Simulation summary

Within HSE06 ΔSCF on r²SCAN+rVV10 geometries, a Sn atom (bonded to 4 Cl, and to N of the surface) of intact adsorbed SnCl4 on β-Si<sub>3</sub>N<sub>4</sub>(0001) termination carrying 6.0 NH<sub>2</sub> + 6.0 NH per nm² (coverage 0.67 × 10¹⁴ cm⁻²) (remark: not checked against measurements; less sure, as electrons probably drifted into a level that the hole pulls down) is found to have a ΔBE(Sn 3d5/2) vs. gas-phase SnCl<sub>4</sub> (reference Sn bonded to 4 Cl) of -3.12 eV. Within PBEsol ΔSCF on r²SCAN+rVV10 geometries, a Sn atom (bonded to 4 O) of gaseous tetramethoxotin (Sn(OMe)4) (isolated gas-phase molecule) is found to have a core-level Sn 3d5/2 binding-energy shift (relative to Sn bonded to 4 C in gaseous SnMe4) of 1.47 eV. Within PBEsol ΔSCF on r²SCAN+rVV10 geometries, a Sn atom (in F3Sn; bonded to 3 F, and to 2 O of the surface) of reacted SnF4 (split into F3HOSn (with OH from the slab, on O) and F (on Al)) on (0001)-oriented α-Al<sub>2</sub>O<sub>3</sub> with its surface hydroxylated to 15.3 bridging OH per nm² (coverage 0.73 × 10¹⁴ cm⁻²) (remark: not checked against measurements; other products may be lower; less sure, as electrons probably drifted into a level that the hole pulls down) is found to have a ΔBE(Sn 3d5/2) vs. gas-phase SnF<sub>4</sub> (reference Sn bonded to 4 F) of -4.00 eV. A Sn atom (bonded to 3 N and C) of gaseous tris(dimethylamido)(methyl)tin (SnMe(NMe2)3) (isolated gas-phase molecule) was studied in r²SCAN ΔSCF on r²SCAN+rVV10 geometries, where its core-level Sn 3d5/2 binding-energy shift (relative to Sn bonded to 4 C in gaseous SnMe4) equals 0.20 eV, its initial-state part of the Sn 3d5/2 shift (relative to Sn bonded to 4 C in gaseous SnMe4) equals 0.37 eV and its final-state (screening) part of the Sn 3d5/2 shift (relative to Sn bonded to 4 C in gaseous SnMe4) equals -0.17 eV. Within PBEsol ΔSCF on r²SCAN+rVV10 geometries, a Sn atom (in C6H18N3Sn; bonded to 3 N, and to Si of the surface) of reacted Sn(NMe2)4 (split into C6H18N3Sn (on Si) and C2H6N (on Si)) on Si(100)-(2×1), with one H on each dimer atom (coverage 0.85 per nm²) (remark: not checked against measurements; other products may be lower) is found to have a core-level Sn 3d5/2 binding-energy shift (relative to Sn bonded to 4 N in gaseous Sn(NMe2)4) of -1.09 eV. A Sn atom (in C6H20HfN3O3Sn; bonded to O and 3 N) of the adsorbed product of the step Hf-O-H* + Sn(NMe2)4 → Hf-O-Sn(NMe2)3* + HNMe2 (earlier: HfCl4 binds at O-H and loses Cl as HCl, then H2O replaces the grafted group's Cl with OH, releasing HCl (three times)) on (101) surface of α-cristobalite SiO<sub>2</sub> with a single-silanol density of 4.9 nm⁻² (coverage 0.61 × 10¹⁴ cm⁻²) was studied in r²SCAN ΔSCF on r²SCAN+rVV10 geometries (remark: not checked against measurements; the product may have lower forms), where its core-level Sn 3d5/2 binding-energy shift (relative to Sn bonded to 4 N in gaseous Sn(NMe2)4) equals 0.91 eV, its initial-state part of the Sn 3d5/2 shift (relative to Sn bonded to 4 N in gaseous Sn(NMe2)4) equals 1.41 eV and its final-state (screening) part of the Sn 3d5/2 shift (relative to Sn bonded to 4 N in gaseous Sn(NMe2)4) equals -0.50 eV. Within PBEsol ΔSCF on r²SCAN+rVV10 geometries, a Sn atom (in Cl2Sn; bonded to 2 Cl, and to Ru of the surface) of reacted SnCl4 (split into Cl2Sn (on Ru) and 2 × Cl (on Al and Ru)) on bare RuAl(110) (coverage 1.00 per nm²) (remark: not checked against measurements; other products may be lower) is found to have a work-function-corrected Sn 3d5/2 binding energy shift vs. Sn with 4 bonded Cl neighbours in SnCl<sub>4</sub> vapour (Φ of the adsorbate-free surface added) of -4.39 eV. Within HSE06 ΔSCF on r²SCAN+rVV10 geometries, a Sn atom (in C8H25N4Sn; bonded to 4 N, and to O of the surface) of reacted Sn(NMe2)4 (turned into C8H25N4Sn (with H from the slab, on Ga and O)) on am-InGaZnO<sub>4</sub> with a surface OH concentration of 6.9 per nm² (coverage 0.86 × 10¹⁴ cm⁻²) (remark: not checked against measurements; one small patch, and a learned potential made the glass; the surface is metastable, as it has a lower form; other products may be lower) is found to have a core-level Sn 3d5/2 binding-energy shift (relative to Sn bonded to 4 N in gaseous Sn(NMe2)4) of 0.54 eV. A Sn atom (bonded to 4 N, and to 2 O of the surface) of intact adsorbed Sn(NMe2)4 on Mo(110) slab with a p(2×1) array of O adatoms in threefold-coordinated hollows (½ monolayer) (coverage 0.89 × 10¹⁴ cm⁻²) was studied in RPBE ΔSCF on r²SCAN+rVV10 geometries (remark: not checked against measurements), where its core-level Sn 3d5/2 binding-energy shift (relative to Sn bonded to 4 N in gaseous Sn(NMe2)4, after adding the adsorbate-free surface's work function) equals -0.37 eV. Within r²SCAN ΔSCF on r²SCAN+rVV10 geometries, a surface Sn atom (bonded to 4 O and 2 F; 2.1 Å below the surface's top heavy atom; one of 6 alike) of fluorinated rutile SnO2(110), with 4.7 terminal F and 4.7 bridging F per nm² (remark: its lab check passed, but had no case like this) is found to have a ΔE<sub>B</sub>(Sn 3d5/2) relative to the substrate line of 0.66 eV, an initial-state Sn 3d5/2 chemical shift referenced to the substrate signal of 0.37 eV and a core-hole screening contribution to the Sn 3d5/2 BE shift relative to the substrate signal of 0.29 eV.